Simulation summary

1. diamond cubic Si in Fd-3m, interstitial H next to interstitial O, charge 0, spin 1/2, about Cs symmetry, nucleus: Si with 4 Si at 2.35 to 2.36 Å, 3.51 Å from the atom with the most spin, mean of 2 alike: HSE06 hybrid DFT (remark: this charge is never the stable one; probably depends on the cell's size; the isotropic part lacks core polarization) isotropic hyperfine constant a(²⁹Si) -24.5 MHz, b(²⁹Si) (A∥ = a + 2b) 1.07 MHz
2. beta-silicon nitride in P6₃/m, C-on-N substitution paired with a C-on-Si substitution, charge +2, spin 1/2, on the N site with 3 Si at a mean 1.73 Å, about Cs symmetry, nucleus: Si with 4 N at 1.71 to 1.80 Å, 4.1 Å from the atom with the most spin, mean of 2 alike: r2SCAN on HSE06 geometries (remark: the isotropic part lacks core polarization) isotropic hyperfine constant a(²⁹Si) -11.6 MHz, b(²⁹Si) (A∥ = a + 2b) -1.35 MHz
3. quartz (silica) in P3₂21, Pt-on-Si substitution, charge +1, spin 1/2, about C2 symmetry, nucleus: Si with 4 O at 1.59 to 1.68 Å, 3.15 Å from the atom with the most spin, mean of 2 alike: DD-PBE0 on HSE06 geometries (remark: the ground state is unsure; the isotropic part lacks core polarization) isotropic hyperfine constant a(²⁹Si) 11.2 MHz, b(²⁹Si) (A∥ = a + 2b) -0.26 MHz
4. 4H-silicon carbide, Y-on-Si substitution, 4H polytype, charge 0, spin 1/2, on the quasi-cubic site of Si, about Cs symmetry, nucleus: Si with 4 C at 1.86 to 1.91 Å, 1.88 Å from the atom with the most spin, mean of 3 alike: DD-PBE0 on HSE06 geometries (remark: the isotropic part lacks core polarization) isotropic hyperfine constant a(²⁹Si) 21.6 MHz, b(²⁹Si) (A∥ = a + 2b) 0.46 MHz